DFT results

* AlSc3N4 (No. 12), neutral aluminum-on-scandium antisite defect (site 1 of 2), periodic cell with 32 atoms: DFT (PBE) average outward movement of the atoms coordinating the defect site -0.072 Å, maximum change in position of a host atom 0.081 Å
* AuAlC2N4 (C2/m), (010) surface, 6.3 Å film: DFT (PBE) surface energy per unit area -0.1 J/m^2